DFT results

At the PET-OMat-S (machine-learned potential) level, SrCa3N4H2 [P1] shows a formation enthalpy of -0.62 eV atom⁻¹.
At the vdW-DF2 level, rhombohedral SbAlF6 [#148] shows a formation enthalpy of -3.15 eV atom⁻¹.
At the GGA-PBEsol level, orthorhombic IrMo [#38] shows a formation enthalpy of -0.20 eV atom⁻¹.
According to GGA-PBEsol, tetragonal ZrSc2Zn [#123] has a formation enthalpy of -0.20 eV atom⁻¹.